DFT results

GGA-PBEsol run on K3InI4 in I4/mmm, +3% uniaxial strain along [100] finished: energy relative to the unstrained cell = 3.356 meV/atom, uniaxial stress, positive in tension = 0.794 GPa
MACE-MPA-0 (machine-learned potential) run on K2SeS in P63mc, +4.5% biaxial strain in the (0001) plane finished: energy relative to the unstrained cell = 16.07 meV/atom, mean in-plane stress, positive in tension = 1.626 GPa
GFN1-xTB (tight binding) run on ordered Si0.25Ge0.75 in R3m, -1.5% biaxial strain in the (0001) plane finished: energy relative to the unstrained cell = 5.157 meV/atom, mean in-plane stress, positive in tension = -2.353 GPa
vdW-DF-cx run on HfSnPt2Se8 in P2/m, -2.4% uniaxial strain along [100] finished: energy relative to the unstrained cell = 3.677 meV/atom, uniaxial stress, positive in tension = -2.118 GPa